{"compound": "ordered In0.75Al0.25P", "space_group": "P-43m, No. 215", "method": "G0W0@r2SCAN (with r2SCAN's spin-orbit coupling added)", "computed G0W0+SOC direct band gap [eV]": 2.10, "computed difference between the direct and fundamental band gaps (G0W0+SOC) [eV]": 0.00}